DFT results

crystal	symmetry	theory	remark	enthalpy of formation [eV atom⁻¹]
In2AgSc3	P-3m1	DFT-PBEsol	-	-0.44
CdLiKO2	C2/m	vdW-DF-C09	-	-1.57
V5Mo4Rh	P4/mmm	MS-B86bl	doubtful: it includes the strain energy of another functional's geometry	-0.20
CaPtGe	P-62m	PET-OMat-S (machine-learned potential)	-	-0.83
PdRh5Mn6	Cmmm	DFT-HSE06	doubtful: it includes the strain energy of another functional's geometry	-0.52
InSc3N4	Pmmn	DFT (LDA)	doubtful: it includes the strain energy of another functional's geometry	-1.95
Pd7InSb2As2	C2/m	SCAN+rVV10	doubtful: it includes the strain energy of another functional's geometry	-0.44
Co2La2O5	C2/c	DFT-PBEsol	-	-2.26